First-principles data

Compound; Case; Functional; Remark; ¹⁷O quadrupolar coupling constant C_Q [MHz]
melt-quenched amorphous InGaZnO4 (quench rate 3 K/ps); "O atom (bonded to 1 In, 1 Ga and 1 Zn; to 2 In, 1 Ga and 1 Zn without the defect; 2.02 Å from the defect) at an O vacancy (charge +2; the missing O was bonded to 2 In, 1 Ga and 1 Zn; nearest metals In at 2.0 Å, Zn at 2.1 Å, Ga at 2.3 Å, In at 2.8 Å and In at 2.8 Å)"; LAK on r²SCAN geometries; "such values missed their lab check; a learned potential made the glass; includes a lasting rearrangement of the glass"; -2.43